With r2SCAN meta-GGA, we obtain for Se substituting for F in H4AsF in P63mc (1 in 6) a calculated largest energy gap near the Fermi level of 4.236 eV and a calculated E_gap (HOMO-LUMO) of 0.000 eV.
With DFT (PBE), we obtain for Li3Al2GaO6 in P31m a cell parameter a of 5.359 Å, a unit-cell parameter c of 5.107 Å, a calculated density of 3.145 g cm⁻³, an average nearest-neighbor distance of 1.796 Å and a closest atom–atom distance of 1.694 Å.